Calculated properties

| compound | system | method | remark | result |
|---|---|---|---|---|
| the reaction Mo((CH3)3CN)2(N(CH3)2)2* → Mo((CH3)3CN)2(CH3NCH2)(N(CH3)2)* + H* on Mo(110) precovered with 14.3 Si per nm² | 1.75 nm² cell | harmonic transition-state theory on optB88-vdW//rev-vdW-DF2 | the same calculation in rev-vdW-DF2 missed its lab check on clean surfaces' barriers; the surface itself rearranges; an adsorbed state may be short-lived | log10 of the reverse rate coefficient in s⁻¹ per surface site at 300 °C, for unit coverages of the reacting species -3.5 |
| bond-breaking step H2O* → OH* + hydrogen adatom on ruthenium (0001) with a preadsorbed CO density of 9.8 nm⁻² | 1.02 nm² of surface per periodic cell | RPBE//rev-vdW-DF2 | any barrier to entering the layer is left out | energy of the activated complex relative to the reactant in the gas phase 1.16 eV |